First-principles data

Within DFT-r2SCAN, Ga2 In3 N5 (#119) is found to have a S-wave velocity of the polycrystalline material of 3.286 km s⁻¹ and a Debye characteristic temperature from elastic data of 455.3 K.
Ba1 Ga2 Ge1 Zn1 (#5) was studied in PET-OMat-S (machine-learned potential), where its S-wave velocity of the polycrystalline material equals 1.963 km s⁻¹ and its Debye characteristic temperature from elastic data equals 228.8 K.
Ag3 Ni4 (#139) was studied in DFT-r2SCAN, where its S-wave velocity of the polycrystalline material equals 2.215 km s⁻¹ and its Debye characteristic temperature from elastic data equals 311.9 K.
S1 Sn1 U1 (#129) was studied in DFT-PBEsol, where its S-wave velocity of the polycrystalline material equals 2.388 km s⁻¹ and its Debye characteristic temperature from elastic data equals 284.2 K.
Ni1 P2 U1 (#129) was studied in DFT-PBEsol, where its S-wave velocity of the polycrystalline material equals 2.727 km s⁻¹ and its Debye characteristic temperature from elastic data equals 365.4 K.
Hf4 Se3 Te1 (#9) (ordered, space group Cc, 50% unlike pairs) was studied in PET-MAD-S 1.6 (machine-learned potential), where its S-wave velocity of the polycrystalline material equals 2.269 km s⁻¹ and its Debye characteristic temperature from elastic data equals 275.9 K.
Within MACE-MPA-0 (machine-learned potential), Ge1 S4 Si1 (#1) is found to have a S-wave velocity of the polycrystalline material of 2.437 km s⁻¹ and a Debye characteristic temperature from elastic data of 277.2 K.
Within PET-OMat-S+D3(BJ) (machine-learned potential), BeCuGaSe3 (Cc) is found to have a S-wave velocity of the polycrystalline material of 2.537 km s⁻¹ and a Debye characteristic temperature from elastic data of 311.4 K.
Within DFT-HSE06, inverse spinel MgFe2O4 (#74) is found to have a S-wave velocity of the polycrystalline material of 4.352 km s⁻¹ and a Debye characteristic temperature from elastic data of 662.4 K.
Within DFT-PBEsol, Fe8 Mn1 Pd4 Pt3 (#99) (fixed MnFe8Co3Pd4 cell) is found to have a S-wave velocity of the polycrystalline material of 3.092 km s⁻¹ and a Debye characteristic temperature from elastic data of 449.7 K.
Ge1 Sc4 Se3 (#13) was studied in PET-OMAD-S (machine-learned potential), where its S-wave velocity of the polycrystalline material equals 3.025 km s⁻¹ and its Debye characteristic temperature from elastic data equals 369.2 K.
Li2 Mg1 S3 Se1 Zr1 (#6) was studied in DFT-PBEsol, where its S-wave velocity of the polycrystalline material equals 3.148 km s⁻¹ and its Debye characteristic temperature from elastic data equals 396.4 K.